DFT results

## Si2Cl6* on Si-terminated C54-TiSi2(111) with 1.7 preadsorbed C6H6* per nm², A = 1.82 nm²
r²SCAN+rVV10//rev-vdW-DF2 results
remark: the same calculation in rev-vdW-DF2 missed its lab check on clean surfaces
adsorption energy (negative values indicate binding): -0.67 eV